{"formula": "single Ni adatom on free-standing graphene containing a reconstructed V2(555-777) divacancy", "case": "at the saddle point for penetration through the sheet", "xc": "r²SCAN+rVV10", "remark": "the spin state depends on the k-mesh", "Hirshfeld atomic spin moment, Ni [μB]": 0.22, "net spin moment [μB]": 1}
{"formula": "isolated Ni atom on a suspended pristine 1T-SnS2 monolayer", "case": "relaxed adsorption geometry", "xc": "r²SCAN+rVV10", "Hirshfeld atomic spin moment, Ni [μB]": 0.00, "net spin moment [μB]": 0, "closest Ni–Sn distance [Å]": 2.36}